Calculations on a Zn atom (neighbours O at 1.93, 1.93, 1.95 and 2.17 Å; nearest metal Ga at 2.85 Å; 2.53 Å from the defect) at interstitial H (charge +1; as a hydroxyl; nearest metals Ga at 2.5 Å, Zn at 2.5 Å, Zn at 2.9 Å, In at 3.1 Å and In at 3.4 Å) in amorphous InGaZnO4 of low density (5.24 g/cm³) with LAK on r2SCAN geometries (remark: such values missed their lab check; a learned potential made the glass) yield a quadrupole coupling C_Q of ⁶⁷Zn of 26.4 MHz and a field-gradient asymmetry η of 0.15.